DFT results

Ag2 Cu3 Pd4 (space group C2/m), neutral v(Ag), 36-atom cell by r²SCAN => average displacement of first-nearest-neighbor atoms away from the defect site -0.064 Å, maximum host-atom displacement 0.112 Å
Ni6 Sn1 Y12 (space group Im-3), neutral v(Y), 38-atom cell by r²SCAN => average displacement of first-nearest-neighbor atoms away from the defect site -0.106 Å, maximum host-atom displacement 0.353 Å